DFT results

Within r2SCAN+D3(BJ), P substituting for Se (site 1 of 7) in TaMo3Se7Te (space group P1) (1 in 14) is found to have an electronic DOS in a window of about ±0.4 eV centered on the Fermi energy of 0.376 states/eV per atom.